Calculated properties

formula  symmetry  method  volume per atom [A^3/atom]
BaRh2Sb  R-3m  SG4  23.9